With DFT-r2SCAN, we obtain for Bi₈Pd₃Co [P2/m, no. 10] a resistivity at 300 K of 26 μΩ cm. With r²SCANh, we obtain for Mn₃TeO₆ [R3̄, no. 148] an energy of formation of -1.8 eV per atom. Calculations on K2Sr(SO4)2 [R-3m] with PBEsol, harmonic yield a lowest optical phonon at Γ (negative if imaginary) by PBEsol of -43 cm⁻¹, a highest phonon at Γ without the LO shift by PBEsol of 1127 cm⁻¹, a lowest phonon among the waves that double the cell (negative if imaginary) by PBEsol of -52 cm⁻¹, a most imaginary phonon (negative, or 0 if there is none) by PBEsol of -52 cm⁻¹ and a top of the phonon spectrum by PBEsol of 1178 cm⁻¹. With r²SCAN, for the best-conducting or the mean polarisation, we obtain for TiW7 [P4/mmm] (remark: above a zero of ε1 at 2.26 eV that is too damped to count) an energy of the lowest plasmon for the best-conducting or the mean polarisation of 15.67 eV. With phonons alone in r²SCAN, at 300 K, we obtain for Zr₂ScN₃ [Immm, no. 71] a mean free path of electrons at 300 K in r2SCAN, with any correction for spin-orbit coupling of 7.8 nm and a phonon-limited resistivity at 300 K in r2SCAN, with any correction for spin-orbit coupling of 13.00 μΩ cm. With r²SCAN with independent particles and HSE06's gap, we obtain for ZnMoO4 [P-1] a Abbe number of 30.7, a spread of the onset of absorption between polarisations of 0.09 eV, an electronic permittivity by independent particles of 3.77, a limiting solar efficiency of a film 500 nm thick of 0.0 % and an absorption coefficient at 589 nm of 0.00 per μm. With Boltzmann equation in r²SCAN+rVV10, with Sb's mass set to 74.9, we obtain for MgSrBaSb₂ [Cmc2₁, no. 36] (temperature: 300, mass of: Sb, mass: 74.9) a mean lattice thermal conductivity at 300 K by the Boltzmann equation in r2SCAN, with one element's mass changed of 1.91 W/(m K), a lattice thermal conductivity in its best direction at 300 K by the Boltzmann equation in r2SCAN, with one element's mass changed of 2.49 W/(m K), a lattice thermal conductivity in its worst direction at 300 K by the Boltzmann equation in r2SCAN, with one element's mass changed of 1.45 W/(m K), a ratio of the best direction's lattice thermal conductivity to the worst's at 300 K by the Boltzmann equation in r2SCAN, with one element's mass changed of 1.72, a mean lattice thermal conductivity with one isotope of each element at 300 K by the Boltzmann equation in r2SCAN, with one element's mass changed of 1.92 W/(m K) and a mean width of the phonons, as a share of their frequency, at 300 K by the Boltzmann equation in r2SCAN, with one element's mass changed of 1.67 %. With r²SCAN+rVV10, we obtain for Sc₄Te₄Se [C2/m, no. 12] an energy of formation of -1.5 eV per atom. With DFT-r2SCAN, we obtain for ScSi [Pnma] a spin polarisation of the current, negative for the minority spin of 0.00 %, a lowest plasma frequency of any direction of 2.31 eV, a highest plasma frequency of any direction of 5.33 eV, a resistivity times mean free path of 16.8 10⁻¹⁶ Ω m², a resistivity times mean free path, along the best axis of 8.3 10⁻¹⁶ Ω m² and a resistivity times mean free path, along the worst axis of 40.2 10⁻¹⁶ Ω m². With DFT-r2SCAN, we obtain for the (202̄1) surface of AlFe₃Zr₂ [P6₃/mmc, no. 194] a surface energy of 2.3 J/m². Calculations on Gd3CuO6 [P-1] with r²SCANh yield a theoretical band gap of 1.9 eV. With Boltzmann equation in PET-MAD, on a structure that the potential relaxed and DFT didn't, we obtain for Ba2Sr3Ge2N6 [C2/c] (temperature: 300) a share of the lattice thermal conductivity that is tunnelling between modes at 300 K by the Boltzmann equation in a learned potential of 22.00 %, a share of the heat-carrying phonons' scattering that is by four-phonon collisions at 300 K by the Boltzmann equation in a learned potential of 8.0 %, a free path beyond which half of the heat is carried at 300 K by the Boltzmann equation in a learned potential of 6.9 nm, a lattice thermal conductivity along a at 300 K by the Boltzmann equation in a learned potential of 1.67 W/(m K), a lattice thermal conductivity along b at 300 K by the Boltzmann equation in a learned potential of 1.43 W/(m K) and a lattice thermal conductivity along c at 300 K by the Boltzmann equation in a learned potential of 1.51 W/(m K). Calculations on NiHfY [P4/nmm, no. 129] with r²SCAN+rVV10 yield a width of the hyperbolic range of photon energy of 0.00 eV, a chroma C* of 3, a lightness L* of 74, a redness a* of 3, a yellowness b* of 0.0 and a least plasma energy over polarisations of 3.02 eV. With DFT-r2SCAN, we obtain for PrPd2Au4 [I4/mmm] a resistivity times mean free path of 16.5 10⁻¹⁶ Ω m², a resistivity times mean free path, along the best axis of 13.9 10⁻¹⁶ Ω m², a resistivity times mean free path, along the worst axis of 25.8 10⁻¹⁶ Ω m² and a spin polarisation of the current, negative for the minority spin of 0.00 %. Calculations on Ge₂SeS [P2₁/m, no. 11] with HSE06, on the structure from r²SCAN+rVV10 yield an electronic permittivity in HSE06 of 11.34. Calculations on Ba3Fe2WO9 [P63mc] with r²SCAN+U yield a net moment of 0.0 μB per atom. With r²SCAN+rVV10, we obtain for GaZn₃LiS₅ [P1, no. 1] a shear modulus of 30 GPa and a Young's modulus of 78 GPa. Calculations on Ca3PbSe4 [Pm-3m] with AMSET without the carriers' screening of phonons (r²SCAN's bands fitted to HSE06's, with spin-orbit coupling) yield a mobility of electrons at 600 K by AMSET of 181 cm²/(V s), a peak power factor with electrons at 600 K by AMSET of 1.8 μW/(cm K²), a Seebeck coefficient with 10¹⁹ electrons per cm³ at 600 K by AMSET of -105 μV/K, a peak figure of merit with electrons at 600 K for an assumed lattice of 0.10, a mobility of electrons at 600 K by AMSET along the second-best axis of 181 cm²/(V s) and a rate at which polar phonons scatter electrons in the pure crystal at 600 K of 106.6 per ps. Calculations on RhAlO₃ [P6₃/mmc, no. 194] with DFT-r2SCAN yield an energy of formation of -2.1 eV per atom. Calculations on the (131) surface of BaCd4Ge2 [Cmmm] with DFT-r2SCAN yield a work function of 3.8 eV. Calculations on Ti₂HfC [C2/m, no. 12] with DFT-r2SCAN yield a net moment of 0.0 μB per atom. Calculations on Sn₂O₃ [P2₁/c, no. 14] with DFT-HSE06 yield a theoretical least direct gap of 2.61 eV. Calculations on Cs2Pd3S4 [Fmmm] with r²SCAN+rVV10 yield a theoretical band gap of 1.5 eV. Calculations on NaOCN [R3m, no. 160] with DFT-HSE06 yield a theoretical band gap of 6.0 eV.